formula; symmetry; system; method; remark; VBM depth below vacuum [eV]
monoclinic Hf5S5Se3Te2; Cm, no. 8; 2D sheet, 2-layer; HSE06+D3; -; 5.38
alpha-NaVO3; -; (110) facet, 13.8-Å-thick slab; SOGGA; -; 6.80
tetragonal ordered MgS0.8Se0.2; I4/mmm, no. 139; (100) facet, 7.4-Å-thick slab; rSCAN; -; 4.93
orthorhombic Bi2OSF2; Pmc21, no. 26; (110) facet, 10.3-Å-thick slab; vdW-DF3-opt2; -; 6.76
tetragonal BaAgSF; P4/nmm, no. 129; (100) facet, 16.8-Å-thick slab; BEEF-vdW; -; 4.27
Sn3PtS8; R-3m; sheet, 1 layer; rev-vdW-DF2; -; 6.61
orthorhombic Ag2GeSSe2; Cmc21, no. 36; (010) facet, 3.6-Å-thick slab; HSE06 hybrid DFT; -; 5.98
orthorhombic ordered Hg0.5Zn0.5Se; Pna21, no. 33; (100) facet, 10.7-Å-thick slab; BLYP+D3; -; 5.31
Ag2GaBO4; I-4; (100) surface, 12.1 Å film; HSE06 hybrid DFT; -; 6.06
Cd3Zn2SeTe4; I-4m2; (100) surface, 8.8 Å film; r2SCAN meta-GGA; -; 5.47
perovskite CaPbO3; -; (100) facet, 8.9-Å-thick slab; MS-B86bl; -; 5.98
Ba2SnTe3; C2/c; (001) surface, 13.6 Å film; HSE06 hybrid DFT; -; 4.26
trigonal AlSCl; P3m1, no. 156; 2D sheet, 3-layer; DFT-LDA; doubtful; 7.85
monoclinic BaAgBiSe3; P21/m, no. 11; (010) facet, 8.5-Å-thick slab; DFT (PBEsol); -; 4.88
tetragonal AcOBr; P4/nmm, no. 129; (101) facet, 11.1-Å-thick slab; TASK; -; 4.29
Ca2AsH; P4/nmm; (100) surface, 6.5 Å film; r2SCAN meta-GGA; -; 3.30
ZrWMoS6; -; 2D sheet; HSE06 hybrid DFT; -; 6.63
Rb2YScS4; -; slab cut parallel to the (11-20) plane, roughly 8 Å in thickness, outermost Rb sites occupied by Na; HSE06 hybrid DFT; -; 5.00
KLi2Sb; -; slab cut parallel to the (010) plane, film thickness ~14 Å, plane indexed on the ordered lattice; r2SCAN meta-GGA; -; 3.06
orthorhombic RbNa2AuO2; Pnnm, no. 58; (010) facet, 10.1-Å-thick slab; DFT (PBEsol); -; 2.42
orthorhombic YAsSe; Pnma, no. 62; (010) facet, 3.9-Å-thick slab; vdW-DF; -; 5.11
rhombohedral Sn2Ge3SeTe4; R3m, no. 160; (11-20) facet, 8.5-Å-thick slab; r2SCAN meta-GGA; -; 4.84
NaAlP2Se6; -; sheet; HSE06 hybrid DFT; -; 6.82
orthorhombic ordered Ba0.5Ca1.5Ge; Pmc21, no. 26; (110) facet, 8.6-Å-thick slab; HSE06 hybrid DFT; -; 2.53